First-principles data

* (11-20) BaMoF6 surface (R-3m), 7.5 Å film: HISS ionization potential 7.80 eV
* InGa2Te2Se (Cm), ultrathin sheet, 2 layers: r2SCAN+D3(BJ) electron affinity χ 3.71 eV
* Ni2AgSn4 (R-3m), Pt substituting for Ni, 1 in 8: HISS electronic density of states near the Fermi level (within about 0.4 eV) 0.262 states/eV per atom
* CuPtF6 (P-1), Ga_{Cu} (site 1 of 2), 1 in 6: DFT-HSE06 total spin magnetic moment of the cell 4 μB, maximum site-projected spin moment 0.833 μB
* PtNiCu2 (P4/mmm): optPBE-vdW electronic density of states near the Fermi level (within about 0.4 eV) 1.337 states/eV per atom, maximum site-projected spin moment 0.000 μB
* Bi2Sb2SeTe5 (Imm2): OFR2 (remark: doubtful: it includes the strain energy of another functional's geometry) ΔE_f -0.03 eV per atom
* (1 1 0) ScHfRuCo surface (P4mm), 6.7 Å film: DFT-PBEsol net magnetic moment μ 0.00 μ_B/atom
* Cd5Se3Te2 (Cm), P substituting for Te (site 1 of 2), 1 in 6: PET-OMat-S (machine-learned potential) substitutional energy 1.25 eV
* Hf2CrN3 (Immm): DFT-PBEsol unit-cell edge length a 3.115 Å, unit cell dimension b 4.435 Å, c-axis length 9.204 Å
* (10-10) ζ′-Au5Sn surface, 8.8 Å film: optPBE-vdW electron work function 4.95 eV
* (1 0 0) MgHg4STe4 surface (I-4m2), 9.1 Å film: DFT-PBEsol electron affinity χ 4.51 eV
* TiS (P63/mmc), Bi_{Ti}, 1 in 18: DFT-PBEsol substitutional energy 5.88 eV
* BaSrFe2Rh2P4 (C222): MACE-MPA-0 (machine-learned potential) VRH shear modulus G 39.08 GPa, Hill-averaged Young's modulus 101.4 GPa, largest normal-mode wavenumber at the simulation cell's Brillouin-zone center 369.0 cm⁻¹, ΔH_mix relative to BaFeRhP2 (I-4m2) and SrFeRhP2 (I-4m2) 9.326 meV atom⁻¹, Poisson's ratio (Voigt–Reuss–Hill average) 0.297, isotropic aggregate V_P 4.755 km s⁻¹
* Al3P2Sb (P3m1): DFT-HSE06 theoretical largest spacing between adjacent energy levels near the Fermi level 0.940 eV, theoretical E_gap (HOMO-LUMO) 0.940 eV
* (1 0 0) ScZrTaO6 surface (P42nm), 9.6 Å film: TM electron affinity χ 3.97 eV
* MnIr2Ni6 (P-1): DFT-PBEsol (remark: not the ground state) atomic volume 11.4 Å^3/atom